Calculated properties

CsLaNb2O7 (Pmc21) by HSE06 => total magnetic moment per atom 0.00 μB per atom
BaC2 (P3121) by HSE06 with spin-orbit coupling where it matters, over all directions => electron band mass 0.60 m_e
YMnTiO<sub>4</sub>F (Pnma) by HSE06 => E<sub>f</sub> -3.18 eV atom⁻¹
Zr<sub>3</sub>Pt<sub>3</sub>In<sub>2</sub>Sb (Imm2) by r2SCAN => V/N 21.8 A^3/atom
NiGe<sub>2</sub> (Fm-3m), (111) face, slab: large by r2SCAN => hydrogen adsorption energy calculated with the r²SCAN functional 0.13 eV, CO adsorption energy (r2SCAN) -0.67 eV, r²SCAN adsorption energy difference ΔE_H − ΔE_CO 0.79 eV
HgTiTeO<sub>6</sub> (P312) by HSE06 => calculated minimum direct energy gap 3.74 eV
Cr<sub>4</sub>Ge<sub>2</sub>O<sub>9</sub>Cl<sub>2</sub> (P321) by r2SCAN+U+rVV10 => D<sub>calc</sub> 3.67 g cm⁻³, energy above the lowest-energy combination of other phases 40 meV atom⁻¹
PbMn<sub>13</sub>SeS<sub>13</sub> (P1) by HSE06 => D<sub>calc</sub> 4.55 g cm⁻³, energy above the lowest-energy combination of other phases 81 meV atom⁻¹
O1-NiO<sub>2</sub> by r2SCAN+U => elastic shear modulus 43 GPa, elastic modulus (E) 106 GPa
La16LuZrZn18Si18 (P-6) by a learned potential, on a structure that the potential relaxed and DFT didn't => volume after relaxation with a machine-learning interatomic potential instead of DFT 21.60 A^3/atom, MLIP formation energy (MLIP-relaxed structure, no DFT relaxation) -0.645 eV atom⁻¹, MLP-predicted formation energy with respect to competing phases for a structure relaxed by the MLP only, without DFT 30 meV atom⁻¹
Sc3Hf4Co4Cu3Sn3Sb4 (Imm2), (110) surface, no spin by r2SCAN => vacuum work function 4.01 eV
Y4GaThS4 (I4/m), (110) surface by PBEsol => vacuum work function 2.46 eV
ZnGaAlGeN<sub>4</sub> (P2<sub>1</sub>), Cu substitutional on Al by the study of a defect (r2SCAN, against HSE06's band edges) => ΔE<sub>f</sub> of the defect at midgap under optimal growth conditions for its formation 3.45 eV
AgInGeS4 (I-4) by HSE06 => calculated minimum direct energy gap 2.84 eV
TiReSi<sub>4</sub> (P4/mmm) by r2SCAN => total magnetic moment per atom 0.00 μB per atom
AgCu2TaSe4 (P-42m) by r2SCAN => high-frequency dielectric constant ε<sub>∞</sub> (r2SCAN) 6.00
NaCa13Cm(O2)15 (I4) by HSE06 => calculated minimum direct energy gap 5.22 eV
CsSrRu<sub>4</sub>As<sub>4</sub> (Cmmm) by r2SCAN => V/N 21.9 A^3/atom
YPtAu2 (Pmmn) by r2SCAN => V/N 18.9 A^3/atom
AcAl<sub>2</sub> (P6/mmm) by r2SCAN => V/N 28.1 A^3/atom
Mn6VSi11O30 (P-1) by r2SCAN+U => E<sub>f</sub> -2.76 eV atom⁻¹
Ba<sub>2</sub>SrAs<sub>2</sub>S<sub>6</sub> (Cc) by optB86b-vdW => E<sub>f</sub> -1.37 eV atom⁻¹
CsHf<sub>2</sub>Te<sub>3</sub>Se (P2<sub>1</sub>/m) by r2SCAN+rVV10 => E<sub>f</sub> -1.22 eV atom⁻¹
K<sub>2</sub>Si<sub>2</sub>O<sub>5</sub> (I4/m) by HSE06 => calculated band gap 5.55 eV
Mg<sub>4</sub>In<sub>5</sub> (Cmmm), (190) face by r2SCAN+rVV10 => vacuum work function 3.86 eV
Na<sub>2</sub>Si<sub>7</sub>As<sub>6</sub> (C2/m) by HSE06 => calculated band gap 1.29 eV
SbAsPCl<sub>13</sub> (Cmc2<sub>1</sub>) by r2SCAN+rVV10 => total magnetic moment per atom 0.00 μB per atom
Ba6In2Al10O23(O2) (C2) by r2SCAN => V/N 15.2 A^3/atom
Be<sub>2</sub>GeSiAs<sub>4</sub> (I-4) by r2SCAN+rVV10 => V/N 19.2 A^3/atom
LiY4AlSi2 (Pmm2) by r2SCAN => calculated band gap 0.00 eV
V<sub>3</sub>Ga<sub>2</sub>N<sub>2</sub> (P-6m2) by r2SCAN => V/N 11.4 A^3/atom
TaPd24Cu2Zn10Al11 (P-3m1) by r2SCAN => hydrogen adsorption energy calculated with the r²SCAN functional -0.44 eV, nitrogen adsorption energy calculated with the r²SCAN functional -1.04 eV, r²SCAN adsorption energy difference ΔE_H* − ΔE_N* 0.59 eV